Crystal	System	Functional	Remark	Result
aluminium nitride	lithium–sulfur complex (Li_{Al}–S_{N}), charge 0, spin 1/2, about Cs symmetry, nucleus: N with 3 Al at 1.89 to 1.90 Å and 1 Li at 2.21 Å, with the most spin	r²SCAN on HSE06 geometries	in a test radical the isotropic part was over 25% off the all-electron value	isotropic ¹⁴N hyperfine coupling a 41.6 MHz; axial ¹⁴N hyperfine coupling b (A∥ = a + 2b) 33.5 MHz
gallium mononitride	arsenic–manganese complex (As_{N}–Mn_{Ga}), charge 0, spin 2, about C3v symmetry, nucleus: N with 4 Ga at 1.99 to 2.01 Å, 2.54 Å from the atom with the most spin	DD-PBE0 on HSE06 geometries	-	isotropic ¹⁴N hyperfine coupling a 1.48 MHz; axial ¹⁴N hyperfine coupling b (A∥ = a + 2b) 0.19 MHz; quadrupole coupling eQVzz/h of ¹⁴N 0.54 MHz; net spin on the atom (in its Voronoi cell) 0.018 electrons
h-boron nitride	magnesium–vacancy complex (Mg_{B}–V_{N}), at the measured lattice, charge -1, spin 1/2, about Cs symmetry, nucleus: N with 3 B at 1.43 to 1.46 Å, 1.46 Å from the atom with the most spin, mean of 2 alike	DD-PBE0 on HSE06 geometries	-	isotropic ¹⁴N hyperfine coupling a -2.27 MHz; axial ¹⁴N hyperfine coupling b (A∥ = a + 2b) 0.44 MHz; quadrupole coupling eQVzz/h of ¹⁴N -0.41 MHz; net spin on the atom (in its Voronoi cell) 0.010 electrons